Relaxed structures from a DFT study of an O vacancy near the interface of Hf0.5Zr0.5O2/SiO2 on Si(001)

They can include metastable forms and reference structures, such as a clean host or a free molecule. Learned potentials proposed many of the starting structures, and made any amorphous part.

A periodic cell (H4Hf17O129Si122Zr16, charge +1, net moment 1 μB), relaxed in r2SCAN:
288
Lattice="10.8885 0 0 0 10.8885 0 1.0861 -0.355 38.0228" pbc="T T T"
O 2.858 2.74 0.13
O 8.327 8.122 0.19
Si 4.037 3.866 0.29
Si 9.466 9.283 0.262
Si 1.597 1.743 0.417
Si 2.016 7.066 0.384
Si 4.115 9.401 0.419
Si 7.214 6.98 0.509
Si 7.521 1.815 0.571
Si 9.194 3.596 0.603
Si 0.254 8.169 1.545
Si 2.839 0.067 1.617
Si 8.496 0.037 1.718
Si 5.685 2.799 1.656
Si 3.041 5.479 1.726
Si 5.646 8.212 1.748
Si 8.328 5.4 1.807
Si 0.114 2.784 1.855
Si 4.285 1.396 2.982
Si 9.802 6.815 3.007
Si 1.544 9.55 3.006
Si 1.574 4.176 3.079
Si 4.357 6.822 3.135
Si 7.048 9.592 3.055
Si 9.798 1.314 3.199
Si 6.942 4.12 3.165
Si 5.646 0.049 4.395
Si 2.947 2.76 4.386
Si 2.929 8.21 4.396
Si 8.422 8.189 4.379
Si 0.274 -0.028 4.502
Si 8.366 2.726 4.451
Si 0.233 5.513 4.452
Si 5.665 5.489 4.54
Si 1.625 1.396 5.802
Si 6.999 1.386 5.797
Si 4.273 4.106 5.812
Si 9.751 4.115 5.788
Si 1.587 6.869 5.799
Si 7.076 6.859 5.815
Si 9.753 9.524 5.807
Si 4.302 9.565 5.777
Si 8.384 0.023 7.131
Si 0.235 2.756 7.148
Si 2.936 5.497 7.15
Si 2.971 0.044 7.177
Si 5.66 2.759 7.155
Si 8.412 5.477 7.179
Si 0.225 8.189 7.18
Si 5.683 8.214 7.152
Si 4.335 1.41 8.54
Si 9.74 1.389 8.497
Si 1.589 4.142 8.509
Si 7.025 4.11 8.522
Si 4.317 6.836 8.514
Si 1.589 9.558 8.524
Si 7.049 9.571 8.521
Si 9.762 6.839 8.556
Si 11.08 0.015 9.861
Si 5.719 0.057 9.882
Si 8.378 2.737 9.88
Si 2.977 2.811 9.864
Si 5.673 5.474 9.889
Si 11.128 5.479 9.895
Si 2.975 8.21 9.881
Si 8.389 8.21 9.907
Si 1.587 1.411 11.117
Si 9.734 4.117 11.214
Si 1.604 6.854 11.244
Si 4.374 9.581 11.216
Si 7.053 1.381 11.309
Si 4.342 4.13 11.302
Si 7.011 6.847 11.255
Si 9.726 9.576 11.302
Si 2.994 0.118 12.449
Si 11.103 2.702 12.485
Si 2.981 5.542 12.629
Si 8.391 5.491 12.585
Si 11.142 8.224 12.61
Si 8.355 0.004 12.745
Si 5.701 2.738 12.682
Si 5.696 8.234 12.651
Si 1.581 4.069 13.787
Si 1.687 9.656 13.808
Si 4.302 1.337 13.988
Si 9.816 1.378 13.978
Si 7.076 4.125 14.013
Si 9.771 6.857 13.955
Si 4.251 6.976 14.047
Si 7.006 9.527 14.2
Si 10.976 5.237 15.108
Si 0.586 0.254 15.223
Si 2.682 2.554 15.168
Si 5.893 5.788 15.188
Si 8.777 3.018 15.26
Si 3.254 8.79 15.308
Si 5.091 10.417 15.314
Si 8.248 7.869 15.465
O 1.609 1.437 15.724
O 9.876 4.157 15.741
O 7.077 6.774 15.741
H 0.862 5.874 16.2
O 3.196 3.358 16.49
O 8.295 2.267 16.644
O 5.148 5.331 16.561
O 11.162 10.3 16.613
H 5.385 -0.027 16.709
O 2.402 8.65 16.763
O 8.87 8.049 17.021
Si 1.242 9.444 17.605
O 6.819 3.886 17.989
Si 5.562 4.884 18.033
Si 8.072 2.879 18.121
Si 2.871 3.51 18.061
O 10.16 5.949 18.105
O 1.352 4.146 18.219
Si 9.789 7.505 18.219
O 11.108 8.407 18.391
O 9.52 3.486 18.61
O 2.91 2.033 18.703
O 4.151 4.363 18.68
O 1.991 10.387 18.69
Si 10.757 4.56 18.756
O 6.287 6.152 18.818
O 7.497 1.803 19.165
Si 2.193 0.868 19.548
O 8.735 7.486 19.725
O 0.706 1.443 19.901
O 6.722 10.246 19.888
Si 7.33 6.298 20.02
O 9.251 0.321 20.257
Si 7.653 0.657 20.272
O 10.933 4.868 20.331
O 8.02 5.031 20.694
O 3.012 0.591 20.905
Si 10.462 1.102 20.972
O 6.528 7.123 21.142
O 10.5 8.938 21.313
Si 9.205 8.093 21.367
Hf 6.065 9.167 21.37
O 3.566 5.759 21.712
O 7.288 1.074 21.781
O 10.007 2.464 21.808
O 3.987 3.088 21.81
Zr 9.745 4.513 21.803
O 4.28 8.347 21.933
O 1.723 7.712 22.021
O 7.945 8.855 22.116
O 11.045 0.3 22.262
O 9.392 6.722 22.252
Si 3.187 7.206 22.333
Si 4.311 4.503 22.463
O 5.264 10.568 22.647
Hf 3.457 1.272 22.707
O 5.783 5.069 22.966
Zr 0.836 9.257 22.972
Zr 7.356 6.585 23.195
O 11.151 4.78 23.268
O 2.623 10.071 23.307
O 1.765 2.167 23.389
Hf 6.713 0.855 23.706
O 5.155 2.055 23.827
O 8.574 4.846 23.798
Hf 10.586 1.585 23.872
O 3.619 4.546 23.981
O 3.338 7.224 24.031
O 5.831 7.658 24.029
O 8.563 1.935 24.087
Zr 4.41 9.28 24.151
Hf 1.753 3.95 24.482
Zr 10.245 6.193 24.645
O 11.446 7.895 24.552
O 10.761 -0.158 24.75
O 8.537 7.429 24.759
O 6.261 10.142 24.929
Hf 5.051 5.928 24.959
O 3.73 0.459 25.162
Zr 7.665 3.523 25.159
O 11.037 2.932 25.365
O 5.735 4.06 25.646
O 1.197 5.587 25.569
O 6.734 1.633 25.741
Zr 4.617 2.249 25.951
O 2.704 2.999 26.049
Hf 2.111 7.36 25.984
O 3.685 8.787 26.035
O 6.598 6.292 26.414
O 3.727 6.033 26.485
O 9.635 5.978 26.533
O 8.639 9.713 26.53
Hf 8.234 7.567 26.792
Hf 10.523 10.453 26.787
O 1.232 9.095 26.878
Zr 6.837 10.619 26.861
O 1.464 0.747 26.965
O 8.025 3.736 27.043
Zr 3.041 10.467 26.965
O 9.929 1.451 27.199
Hf 0.931 2.653 27.331
O 4.816 0.703 27.441
O 6.513 8.76 27.653
Zr 6.474 4.912 27.923
O 5.04 3.33 28.057
O 1.876 6.901 28.063
O 9.936 7.853 28.058
O 10.401 3.932 28.27
O 7.367 1.028 28.352
O 2.289 3.741 28.427
Hf 8.885 2.488 28.539
Zr 3.257 5.522 28.526
O 7.976 6.142 28.609
Hf 9.911 5.855 28.814
O 5.159 6.304 28.915
O 2.753 9.678 28.937
O 10.587 10.312 28.91
Zr 11.663 8.511 29.034
Zr 5.653 1.766 29.291
O 0.911 1.854 29.424
O 7.243 3.42 29.505
Hf 5.749 8.269 29.477
O 5.416 10.416 29.776
O 3.73 1.473 29.935
O 11.05 6.909 30.172
Hf 2.361 2.933 30.321
O 9.282 1.892 30.41
O 2.967 5.05 30.444
O 7.341 8.135 30.481
Hf 3.584 10.322 30.591
Zr 10.872 0.456 30.677
O 9.501 4.684 30.791
O 4.365 8.416 30.951
O 11.768 9.346 30.965
O 5.79 2.525 31.331
Zr 7.874 3.256 31.526
O 1.959 0.857 31.675
O 1.013 3.695 31.691
Si 10.537 4.507 32.012
Si 7.681 8.385 32.043
O 3.443 3.327 32.2
O 7.047 4.967 32.173
Hf 11.139 7.854 32.237
O 2.368 7.201 32.337
O 9.148 7.833 32.291
O 9.854 0.082 32.378
O 7.442 9.941 32.38
Si 4.804 2.583 32.628
Zr 2.485 5.171 32.568
O 7.756 1.682 32.711
O 11.191 5.809 32.699
O 3.191 9.825 32.753
O 6.468 7.603 32.884
Si 8.374 0.229 33.02
O 4.268 1.087 32.992
Hf 4.035 7.942 33.047
Si 2.747 0.466 33.076
O 9.732 3.594 33.127
O 4.703 5.942 33.062
Si 6.349 5.948 33.22
O 5.429 3.318 33.939
O 11.179 8.712 34.013
O 1.92 0.772 34.392
O 2.404 5.219 34.519
O 8.223 0.055 34.639
O 7.168 5.833 34.62
Si 9.968 3.437 34.796
O 3.38 7.635 34.895
O 11.495 2.878 35.125
O 8.771 2.504 35.307
O 9.626 4.912 35.349
O 9.24 7.47 35.325
O 3.472 2.549 35.402
Si 1.945 1.954 35.521
Si 5.1 2.806 35.475
Si 2.417 6.476 35.547
Si 10.732 8.149 35.456
O 6.183 1.576 35.618
Si 8.478 6.059 35.573
Si 7.795 1.245 35.652
O 11.797 6.99 35.829
O 5.434 3.826 36.7
O 10.796 9.246 36.679
O 1.861 1.279 36.99
O 2.868 5.915 36.999
O 8.165 0.803 37.148
O 7.878 5.993 37.077
H 5.85 9.618 37.231
H 10.759 3.661 37.291
O 4.122 7.908 37.958

A periodic cell (H4Hf17O129Si122Zr16, charge +2), relaxed in HSE06:
288
Lattice="10.8885 0 0 0 10.8885 0 1.0861 -0.355 38.0228" pbc="T T T"
O 2.849 2.716 0.128
O 8.323 8.102 0.197
Si 4.024 3.84 0.299
Si 9.456 9.264 0.281
Si 1.592 1.72 0.423
Si 2.006 7.059 0.4
Si 4.104 9.387 0.439
Si 7.207 6.967 0.52
Si 7.507 1.798 0.589
Si 9.175 3.573 0.626
Si 2.828 0.052 1.633
Si 0.243 8.153 1.563
Si 8.479 0.016 1.728
Si 5.669 2.779 1.67
Si 3.028 5.459 1.729
Si 8.314 5.385 1.819
Si 5.636 8.194 1.758
Si 0.105 2.762 1.857
Si 4.271 1.381 2.996
Si 9.789 6.798 3.017
Si 1.531 9.537 3.019
Si 1.561 4.158 3.082
Si 4.345 6.801 3.141
Si 7.034 9.573 3.065
Si 9.786 1.296 3.202
Si 6.927 4.104 3.173
Si 5.634 0.033 4.401
Si 2.933 2.747 4.393
Si 2.918 8.193 4.4
Si 8.41 8.173 4.386
Si 0.261 -0.042 4.51
Si 8.355 2.711 4.451
Si 0.222 5.495 4.456
Si 5.651 5.472 4.549
Si 1.612 1.383 5.806
Si 6.987 1.371 5.799
Si 4.259 4.09 5.818
Si 9.738 4.1 5.79
Si 7.064 6.844 5.819
Si 1.575 6.853 5.8
Si 4.29 9.55 5.78
Si 9.74 9.508 5.812
Si 8.372 0.01 7.131
Si 0.223 2.743 7.149
Si 2.96 0.031 7.177
Si 5.646 2.744 7.156
Si 2.924 5.485 7.151
Si 8.402 5.463 7.18
Si 0.214 8.174 7.181
Si 5.672 8.201 7.153
Si 4.322 1.396 8.543
Si 9.728 1.376 8.494
Si 1.577 4.13 8.507
Si 7.011 4.097 8.518
Si 4.305 6.824 8.511
Si 1.578 9.546 8.52
Si 7.037 9.559 8.52
Si 9.751 6.826 8.556
Si 5.709 0.044 9.881
Si 11.068 0.002 9.854
Si 8.366 2.725 9.872
Si 2.962 2.799 9.863
Si 5.66 5.462 9.881
Si 11.12 5.468 9.893
Si 2.965 8.202 9.875
Si 8.379 8.2 9.903
Si 1.57 1.399 11.113
Si 9.722 4.104 11.202
Si 1.597 6.847 11.237
Si 6.997 6.836 11.244
Si 4.362 9.569 11.214
Si 7.045 1.371 11.303
Si 4.33 4.122 11.295
Si 9.717 9.567 11.296
Si 2.984 0.111 12.442
Si 11.079 2.687 12.478
Si 2.973 5.538 12.622
Si 8.382 5.482 12.565
Si 5.684 8.217 12.643
Si 11.136 8.217 12.601
Si 8.349 -0.003 12.737
Si 5.692 2.731 12.669
Si 1.561 4.062 13.761
Si 1.679 9.65 13.802
Si 9.761 6.845 13.934
Si 4.294 1.335 13.976
Si 9.797 1.37 13.99
Si 7.07 4.12 13.993
Si 4.247 6.962 14.051
Si 6.998 9.517 14.177
Si 2.67 2.563 15.141
Si 10.955 5.219 15.088
Si 0.59 0.258 15.214
Si 5.903 5.779 15.184
Si 8.752 3.018 15.265
Si 3.259 8.789 15.29
Si 5.089 10.412 15.289
Si 8.242 7.863 15.437
O 1.607 1.446 15.708
O 9.858 4.148 15.742
O 7.079 6.772 15.737
H 0.838 5.852 16.185
O 3.163 3.399 16.459
O 5.207 5.291 16.573
O 11.183 10.32 16.62
H 5.387 -0.044 16.686
O 8.239 2.311 16.672
O 2.424 8.668 16.763
O 8.881 8.043 17
Si 1.263 9.455 17.594
Si 2.863 3.53 18.028
O 6.788 3.874 18.145
Si 5.551 4.895 18.068
O 10.174 5.955 18.118
Si 8.053 2.886 18.159
O 1.342 4.141 18.243
Si 9.812 7.513 18.181
O 11.122 8.414 18.375
O 2.939 2.042 18.649
O 9.502 3.498 18.643
O 4.117 4.394 18.674
O 1.999 10.392 18.705
Si 10.75 4.561 18.753
O 6.249 6.177 18.867
O 7.537 1.78 19.23
Si 2.235 0.89 19.509
O 8.752 7.484 19.73
O 6.867 10.09 19.707
O 0.771 1.492 19.906
Si 7.314 6.346 20.038
O 9.362 0.28 20.167
Si 7.761 0.505 20.155
O 10.902 4.861 20.344
O 7.974 5.065 20.729
O 3.077 0.657 20.868
Si 10.512 1.107 20.932
O 6.588 7.217 21.183
Si 9.243 8.062 21.34
O 10.544 8.891 21.314
Hf 6.197 9.368 21.392
O 7.293 0.568 21.726
O 3.712 5.851 21.713
O 9.969 2.441 21.755
O 4.094 3.171 21.839
Zr 9.696 4.503 21.76
O 1.865 7.806 21.962
O 4.437 8.442 22.03
O 11.066 0.305 22.234
O 9.381 6.697 22.244
O 8.019 8.815 22.169
Si 3.313 7.295 22.325
Si 4.382 4.584 22.504
O 5.178 -0.2 22.682
Hf 3.498 1.334 22.661
Zr 0.882 9.264 22.93
O 5.835 5.162 23.094
Zr 7.373 6.712 23.198
O 1.772 2.209 23.337
O 11.023 4.71 23.295
O 2.628 10.123 23.324
Hf 6.707 0.852 23.724
Hf 10.596 1.618 23.823
O 5.189 2.098 23.858
O 8.428 4.955 23.874
O 8.525 2.001 24.002
O 3.612 4.619 23.975
O 3.378 7.289 24.027
O 5.883 7.627 24.144
Zr 4.392 9.354 24.16
Hf 1.748 3.956 24.469
O 11.446 7.915 24.487
Zr 10.224 6.207 24.62
O 10.727 -0.096 24.735
O 8.554 7.486 24.73
O 6.285 10.152 24.901
Hf 4.979 5.965 25.043
O 3.772 0.452 25.198
Zr 7.639 3.503 25.162
O 11.065 2.915 25.354
O 1.185 5.624 25.495
O 6.754 1.619 25.745
O 5.725 4.064 25.66
Zr 4.624 2.237 25.979
O 2.724 3.015 26.015
Hf 2.066 7.402 25.967
O 3.656 8.805 26.028
O 6.633 6.229 26.318
O 9.643 6.015 26.495
O 3.658 6.056 26.488
O 8.637 9.729 26.539
Hf 8.239 7.573 26.785
Hf 10.522 10.498 26.768
O 1.2 9.115 26.865
Zr 6.839 10.616 26.877
O 1.484 0.76 26.954
O 8.028 3.73 27.019
Zr 3.036 10.465 26.991
O 9.948 1.487 27.198
Hf 0.942 2.663 27.337
O 4.835 0.674 27.444
O 6.514 8.744 27.627
Zr 6.474 4.872 27.912
O 5.09 3.259 28.025
O 1.84 6.933 28.044
O 9.898 7.849 28.076
O 7.38 1.019 28.345
O 10.402 3.954 28.258
O 2.318 3.762 28.411
Hf 8.892 2.497 28.547
Zr 3.207 5.571 28.561
O 7.95 6.136 28.559
Hf 9.893 5.862 28.834
O 5.147 6.278 28.847
O 2.734 9.683 28.933
O 10.586 10.329 28.891
Zr 11.624 8.527 29.029
Zr 5.665 1.737 29.299
O 0.922 1.872 29.411
O 7.251 3.43 29.491
Hf 5.753 8.258 29.469
O 5.423 10.399 29.756
O 3.743 1.47 29.919
O 11.047 6.914 30.153
Hf 2.372 2.942 30.315
O 9.293 1.898 30.398
O 2.944 5.072 30.437
O 7.335 8.129 30.477
Hf 3.592 10.318 30.586
Zr 10.874 0.459 30.67
O 9.509 4.68 30.791
O 4.361 8.405 30.919
O 11.731 9.345 30.946
O 5.803 2.517 31.318
Zr 7.879 3.257 31.534
O 1.957 0.845 31.651
O 1.028 3.696 31.685
Si 10.55 4.5 32.012
Si 7.69 8.378 32.038
O 3.466 3.347 32.164
O 7.047 4.95 32.18
O 9.856 0.088 32.346
O 2.378 7.195 32.34
O 9.155 7.822 32.265
Hf 11.143 7.855 32.252
O 7.46 9.933 32.371
Si 4.808 2.582 32.614
Zr 2.491 5.174 32.586
O 7.771 1.676 32.677
O 11.209 5.805 32.678
O 3.198 9.824 32.722
O 4.256 1.086 32.943
O 6.478 7.595 32.872
Si 8.384 0.227 33.011
Si 2.743 0.461 33.059
O 9.744 3.593 33.122
O 4.714 5.947 33.056
Hf 4.042 7.937 33.058
Si 6.359 5.943 33.225
O 5.42 3.298 33.933
O 11.156 8.712 34.014
O 1.919 0.765 34.37
O 2.417 5.234 34.513
O 8.232 0.058 34.622
O 7.175 5.835 34.618
Si 9.977 3.427 34.802
O 3.392 7.636 34.888
O 11.503 2.864 35.12
O 8.778 2.489 35.283
O 9.622 4.899 35.343
O 9.245 7.454 35.323
O 3.474 2.521 35.383
Si 1.947 1.932 35.524
Si 5.099 2.781 35.477
Si 10.726 8.146 35.467
O 6.192 1.561 35.592
Si 8.481 6.05 35.585
Si 2.427 6.484 35.555
Si 7.802 1.238 35.652
O 11.807 6.995 35.802
O 5.427 3.791 36.703
O 10.791 9.227 36.694
O 1.869 1.252 36.982
O 2.864 5.925 37
O 8.165 0.812 37.146
O 7.88 5.983 37.08
H 5.835 9.604 37.248
H 10.716 3.623 37.3
O 4.107 7.902 37.975

A periodic cell (H4Hf17O129Si122Zr16, charge +1, net moment 1 μB), relaxed in HSE06:
288
Lattice="10.8885 0 0 0 10.8885 0 1.0861 -0.355 38.0228" pbc="T T T"
O 2.857 2.717 0.154
O 8.326 8.107 0.214
Si 4.033 3.841 0.301
Si 9.465 9.263 0.272
Si 1.596 1.721 0.425
Si 2.012 7.055 0.382
Si 4.111 9.39 0.442
Si 7.21 6.968 0.516
Si 7.513 1.798 0.583
Si 9.181 3.574 0.629
Si 2.832 0.052 1.636
Si 0.25 8.149 1.555
Si 8.488 0.016 1.723
Si 5.677 2.778 1.671
Si 3.031 5.461 1.724
Si 8.316 5.385 1.819
Si 5.641 8.194 1.76
Si 0.108 2.76 1.862
Si 4.277 1.379 2.997
Si 9.795 6.798 3.013
Si 1.534 9.532 3.017
Si 1.567 4.159 3.081
Si 4.347 6.8 3.14
Si 7.041 9.574 3.063
Si 9.789 1.293 3.204
Si 6.931 4.103 3.175
Si 5.639 0.031 4.402
Si 2.937 2.746 4.393
Si 2.921 8.191 4.401
Si 8.415 8.171 4.385
Si 8.358 2.708 4.453
Si 0.225 5.494 4.456
Si 5.653 5.47 4.548
Si 0.264 10.842 4.509
Si 1.615 1.379 5.805
Si 6.991 1.369 5.801
Si 4.262 4.088 5.82
Si 9.742 4.097 5.79
Si 7.066 6.841 5.818
Si 1.578 6.851 5.802
Si 4.294 9.547 5.781
Si 9.743 9.505 5.814
Si 8.374 0.006 7.134
Si 0.226 2.738 7.15
Si 2.962 0.027 7.178
Si 5.649 2.74 7.159
Si 2.926 5.481 7.153
Si 8.403 5.459 7.18
Si 0.216 8.17 7.183
Si 5.674 8.197 7.154
Si 4.324 1.392 8.544
Si 9.73 1.372 8.497
Si 1.579 4.125 8.509
Si 7.014 4.093 8.521
Si 4.307 6.82 8.515
Si 1.58 9.541 8.523
Si 7.039 9.554 8.522
Si 9.752 6.821 8.557
Si 5.709 0.038 9.882
Si 11.07 -0.004 9.858
Si 8.367 2.72 9.878
Si 2.964 2.794 9.865
Si 5.662 5.457 9.885
Si 11.12 5.462 9.895
Si 2.966 8.196 9.88
Si 8.379 8.193 9.906
Si 1.573 1.393 11.115
Si 9.724 4.099 11.208
Si 1.596 6.84 11.24
Si 4.365 9.563 11.218
Si 7.044 1.364 11.307
Si 4.331 4.116 11.299
Si 6.998 6.83 11.25
Si 9.717 9.56 11.299
Si 2.985 0.105 12.446
Si 11.083 2.68 12.481
Si 2.973 5.531 12.626
Si 8.382 5.476 12.575
Si 5.685 8.213 12.65
Si 11.134 8.208 12.606
Si 8.346 -0.014 12.741
Si 5.691 2.723 12.675
Si 1.564 4.054 13.767
Si 1.679 9.642 13.802
Si 9.76 6.84 13.945
Si 4.291 1.327 13.983
Si 9.798 1.361 13.984
Si 7.068 4.11 13.999
Si 4.244 6.959 14.054
Si 6.999 9.506 14.188
Si 10.957 5.212 15.092
Si 0.582 0.243 15.215
Si 2.667 2.553 15.155
Si 5.895 5.769 15.188
Si 8.753 3.002 15.267
Si 3.25 8.783 15.301
Si 5.086 10.403 15.295
Si 8.243 7.854 15.461
O 1.6 1.432 15.699
O 9.858 4.137 15.725
O 7.074 6.762 15.728
H 0.844 5.84 16.187
O 3.154 3.377 16.474
O 5.186 5.284 16.565
O 11.17 10.302 16.61
H 5.386 -0.048 16.689
O 8.256 2.279 16.662
O 2.409 8.662 16.762
O 8.87 8.031 17.015
Si 1.246 9.448 17.605
Si 2.85 3.514 18.049
O 6.769 3.83 18.084
Si 5.549 4.87 18.057
O 10.172 5.948 18.104
Si 8.048 2.86 18.152
O 1.329 4.131 18.239
Si 9.792 7.501 18.216
O 11.107 8.408 18.377
O 9.487 3.497 18.622
O 2.925 2.03 18.669
O 4.115 4.38 18.67
O 1.983 10.394 18.697
Si 10.737 4.557 18.766
O 6.284 6.136 18.828
O 7.52 1.764 19.214
Si 2.218 0.879 19.538
O 8.753 7.472 19.734
O 6.842 10.099 19.732
O 0.752 1.482 19.915
Si 7.301 6.346 20.04
O 9.342 0.298 20.177
Si 7.736 0.51 20.181
O 10.887 4.862 20.341
O 7.966 5.094 20.775
O 3.049 0.619 20.889
Si 10.493 1.112 20.953
O 6.51 7.228 21.118
O 10.52 8.913 21.315
Si 9.237 8.056 21.375
Hf 6.165 9.309 21.395
O 7.287 0.629 21.74
O 3.617 5.823 21.689
O 9.971 2.454 21.774
O 3.993 3.131 21.822
Zr 9.712 4.516 21.814
O 1.807 7.793 21.965
O 4.369 8.424 21.978
O 7.994 8.805 22.152
O 11.046 0.306 22.25
O 9.429 6.699 22.274
Si 3.26 7.276 22.309
Si 4.31 4.551 22.46
Hf 3.468 1.292 22.703
O 5.177 10.651 22.685
Zr 0.862 9.262 22.946
O 5.778 5.11 22.978
Zr 7.351 6.614 23.175
O 11.105 4.75 23.274
O 2.612 10.105 23.327
O 1.75 2.183 23.374
Hf 6.696 0.854 23.722
Hf 10.576 1.609 23.849
O 5.169 2.093 23.831
O 8.546 4.859 23.808
O 8.517 1.977 24.017
O 3.597 4.607 23.961
O 3.353 7.271 24.009
O 5.842 7.676 24.065
Zr 4.41 9.302 24.139
Hf 1.751 3.957 24.472
O 11.446 7.904 24.504
Zr 10.235 6.204 24.628
O 10.725 -0.116 24.743
O 8.539 7.427 24.752
O 6.272 10.161 24.917
Hf 5.054 5.959 24.957
Zr 7.633 3.54 25.142
O 3.746 0.491 25.177
O 11.042 2.929 25.358
O 1.189 5.612 25.529
O 5.725 4.073 25.635
O 6.737 1.638 25.737
Zr 4.623 2.261 25.957
O 2.713 3.015 26.031
Hf 2.105 7.382 25.959
O 3.665 8.82 26.013
O 6.601 6.289 26.421
O 9.649 6.008 26.522
O 3.712 6.065 26.473
O 8.631 9.732 26.533
Hf 8.234 7.573 26.778
Hf 10.522 10.476 26.772
O 1.223 9.113 26.862
Zr 6.837 10.632 26.864
O 1.468 0.758 26.954
O 8.011 3.748 27.019
Zr 3.039 10.484 26.954
O 9.939 1.471 27.201
Hf 0.934 2.663 27.325
O 4.82 0.712 27.436
O 6.51 8.78 27.644
Zr 6.481 4.919 27.922
O 5.069 3.322 28.042
O 1.87 6.925 28.043
O 9.932 7.869 28.054
O 7.362 1.039 28.34
O 10.398 3.947 28.258
O 2.297 3.769 28.409
Hf 8.88 2.507 28.523
Zr 3.244 5.557 28.51
O 7.981 6.143 28.597
Hf 9.918 5.877 28.795
O 5.15 6.311 28.895
O 2.754 9.695 28.917
O 10.598 10.327 28.897
Zr 11.657 8.53 29.014
Zr 5.657 1.77 29.282
O 0.927 1.874 29.418
O 7.247 3.429 29.501
Hf 5.748 8.284 29.466
O 5.412 10.428 29.761
O 3.742 1.493 29.929
O 11.055 6.931 30.15
Hf 2.374 2.961 30.304
O 9.29 1.898 30.384
O 2.954 5.078 30.42
O 7.338 8.162 30.471
Hf 3.581 10.339 30.575
Zr 10.877 0.472 30.652
O 9.517 4.673 30.805
O 4.37 8.438 30.94
O 11.769 9.358 30.938
O 5.814 2.518 31.329
Zr 7.889 3.262 31.513
O 1.962 0.86 31.661
O 1.042 3.71 31.693
Si 10.561 4.509 32.018
Si 7.699 8.402 32.027
O 3.478 3.366 32.163
O 7.063 4.956 32.186
Hf 11.152 7.868 32.221
O 9.871 0.094 32.347
O 2.387 7.214 32.331
O 9.164 7.85 32.26
O 7.464 9.954 32.379
Zr 2.502 5.193 32.549
Si 4.814 2.598 32.614
O 7.796 1.699 32.695
O 11.218 5.823 32.673
O 3.206 9.843 32.739
O 6.497 7.61 32.87
Si 8.401 0.243 33.006
O 4.257 1.113 32.976
O 4.728 5.966 33.049
Hf 4.052 7.958 33.039
Si 2.748 0.478 33.063
O 9.774 3.603 33.144
Si 6.372 5.959 33.214
O 5.423 3.315 33.94
O 11.171 8.71 34.007
O 1.924 0.781 34.38
O 2.429 5.241 34.493
O 8.252 0.07 34.624
O 7.182 5.85 34.618
Si 9.992 3.44 34.809
O 3.404 7.648 34.885
O 11.515 2.88 35.153
O 8.799 2.501 35.31
O 9.257 7.461 35.333
O 3.485 2.529 35.413
O 9.629 4.907 35.365
Si 1.958 1.943 35.529
Si 5.11 2.79 35.473
Si 2.442 6.488 35.53
Si 10.744 8.145 35.453
Si 7.818 1.248 35.646
O 6.207 1.575 35.598
Si 8.487 6.059 35.58
O 11.822 6.998 35.81
O 5.436 3.792 36.714
O 10.8 9.223 36.691
O 1.877 1.255 36.991
O 2.881 5.927 36.985
O 8.168 0.812 37.147
O 7.88 5.995 37.079
H 10.734 3.634 37.313
H 5.845 9.61 37.256
O 4.115 7.904 37.982
